1. CrKP2Se7 (C2): r²SCAN calculated density 3.76 g/cm^3, atomisation energy per atom 3.15 eV atom⁻¹
2. CoMnO(AsO4) (C2/c): r²SCAN calculated density 4.71 g/cm^3, decomposition energy ΔEd (compound minus competing phases) 36 meV/atom, atomisation energy per atom 4.67 eV atom⁻¹
3. LiWN2 (R3m): r²SCAN calculated density 9.33 g/cm^3, decomposition energy ΔEd (compound minus competing phases) 127 meV/atom, atomisation energy per atom 5.45 eV atom⁻¹, N(EF) 0.48 per eV per atom
4. Bi3Te2S (P-3m1): vdW-DF-cx calculated density 8.06 g/cm^3, decomposition energy ΔEd (compound minus competing phases) 12 meV/atom, N(EF) 0.04 per eV per atom; vs experiment: density = 8.03 g/cm³ (sulphotsumoite, from X-ray cell)
5. CuKTe2Zn (Cccm): PBE calculated density 4.94 g/cm^3, atomisation energy per atom 2.59 eV atom⁻¹; vs experiment: CuKTe2Zn (tetragonal, I4/mmm): density = 5.172 g/cm³ (X-ray density)
6. AgPb2SbTe4 (P4/mmm): r²SCAN calculated density 7.58 g/cm^3, decomposition energy ΔEd (compound minus competing phases) 93 meV/atom, atomisation energy per atom 2.73 eV atom⁻¹, N(EF) 0.22 per eV per atom
7. CaMgP2Se6 (R-3): r2SCAN+rVV10 calculated density 3.93 g/cm^3, atomisation energy per atom 3.59 eV atom⁻¹
8. BrSbSe (Pnma): optB86b-vdW calculated density 5.40 g/cm^3, decomposition energy ΔEd (compound minus competing phases) -41 meV/atom; vs experiment: density = 5.57 g/cm³ (298 K, X-ray)
9. As2HoLi (P4/nmm): PBE calculated density 6.84 g/cm^3, N(EF) 0.20 per eV per atom
10. AuGd2NO (I-4m2): r²SCAN calculated density 9.08 g/cm^3, decomposition energy ΔEd (compound minus competing phases) 233 meV/atom, atomisation energy per atom 5.73 eV atom⁻¹, N(EF) 0.11 per eV per atom
11. MoTi (Fd-3m): PBE calculated density 7.46 g/cm^3, decomposition energy ΔEd (compound minus competing phases) 25 meV/atom, atomisation energy per atom 5.86 eV atom⁻¹, N(EF) 1.69 per eV per atom
12. Fe6H2InZn (Fm-3m): r²SCAN calculated density 8.04 g/cm^3, decomposition energy ΔEd (compound minus competing phases) 61 meV/atom, atomisation energy per atom 3.60 eV atom⁻¹, N(EF) 0.39 per eV per atom